First-principles data

AlAuS2 [P2/c] / PBEsol / volume: 18 Å³ per atom
AsSe [Fm-3m] / r2SCAN+rVV10 / N(E) within ~0.4 eV of EF: 0.539 states/eV per atom